DFT results

| crystal | case | method | remark | result |
|---|---|---|---|---|
| F⁻-induced cleavage of the Si-C bond of SiF3-CF3 in water (cluster model of an as-deposited or plasma-treated low-k film) | 3 additional explicit water molecules, 1 M etchant, associative mechanism | B3LYP-D4/C-PCM | this method missed its lab check | G(top) − G(bottom) at 25 °C for the two points that set the ωB97M-V barrier 121.9 kJ/mol |
| Ta at the Σ9 (114)[1-10] symmetric tilt grain boundary in fcc Rh | sitting substitutionally on Rh positions, solute excess counted as 3.26 solute atoms per nm² | DFT-r2SCAN | - | smallest distance between two Ta atoms 2.69 angstrom; nearest-neighbour Ta–Rh spacing (minimum) 2.76 angstrom; QTAIM (Bader) atomic charge of the Ta solute 1.29 e; segregation-induced normal expansion of the grain boundary, relative to the undecorated boundary 0.05 angstrom |